Computed values

The (11-20) surface of rhombohedral ordered Cd0.4Zn0.6S0.8Se0.2 [R3m, rhombohedral] (4.0 Å thick film) was studied in PBE, where its electron affinity equals 3.6 eV.